Calculated properties

ScFe4Ru [F-43m, No. 216]; r2SCAN; plasma frequency: 2.80 eV; rms Fermi velocity: 4.40 ×10⁵ m/s; resistivity times mean free path: 28.8 ×10⁻¹⁶ Ω m²; spin polarisation of current: 53 %